With r2SCAN+rVV10, we obtain for SbTe (#6) a G-modulus of 14 GPa and a Young's modulus E of 36 GPa.

Calculations on strontium nickel iron oxide (Sr4NiFe3O12) (#229) with r2SCAN meta-GGA yield a ρ of 5.77 g/cm3, a cohesive energy E_c of 5.18 eV atom⁻¹ and a total DOS at the Fermi energy of 0.087 per eV per atom.

Calculations on HfIr5Ga2 (P4/mmm) with r2SCAN meta-GGA yield an atomic volume of 14.6 Å^3/atom.

Calculations on a Zn5Ga16Ge3As24(10-1) slab (#3) with r2SCAN meta-GGA yield a specific surface energy of 0.90 J/m2.

With HSE06 hybrid DFT, we obtain for Na2CuN (P-3m1) a calculated electronic band gap of 1.04 eV.

Calculations on Ba5(BO3)3Br (#62) with r2SCAN+rVV10 yield an E_f of -3.03 eV atom⁻¹.

Calculations on SrAl2Si3S10 (#124) with r2SCAN+rVV10 yield a G-modulus of 18 GPa and a Young's modulus E of 43 GPa.

Calculations on Zr3Hg2C2 (R-3m) with r2SCAN meta-GGA yield a bulk modulus of 127 GPa.

With r2SCAN+rVV10, we obtain for MgIn10Se10S6 (#166) a hydrogenic donor ionization energy E_D of 5.7 meV, an effective Bohr radius of a hydrogenic donor of 79.4 Å and an ε_static (point-charge screening) of 15.9.

Calculations on a (10-11) slab of molybdenum telluride (Mo3Te4) (#148) (sites: 2) with RPA, on RPBE's structures yield a RPA adsorption energy of CO of -1.28 eV.

With r2SCAN+U, we obtain for a neutral vacant oxygen site (VO) in lithium magnesium nickel oxide (LiMg2NiO4) (#64) (oxygen chemical potential at its upper limit) an E_f of 2.79 eV.

With r2SCAN meta-GGA, we obtain for iron silicide (FeSi2) (#123) a ρ of 5.06 g/cm3, an energy relative to competing phases of 71 meV/atom, a cohesive energy E_c of 4.88 eV atom⁻¹ and a total DOS at the Fermi energy of 0.30 per eV per atom. Measurements on it find a density of 5.05 g/cm³ (ferdisilicite, tetragonal, X-ray density).